DFT results

formula  space group  system  functional  remark  result  expt.
Ag(775) slab  Fm3̄m, no. 225  off-cut from (111), not reconstructed  r2SCAN+rVV10 on rescaled PBEsol geometries  not checked against measurements  electron work function 4.38 eV  Ag (fcc, Fm-3m): work function 4.26 eV
reaction Ir(MeCp)(chd)(g) + 41/3 O2(g) → Ir(s) + 12 CO2(g) + 25/6 H2(g) + 10/3 H2O(g)  -  chd: 1,3-cyclohexadiene  ωB97M-V with measured sublimation enthalpies  this method missed its lab check  enthalpy change of the reaction at 298 K -58.11 eV  -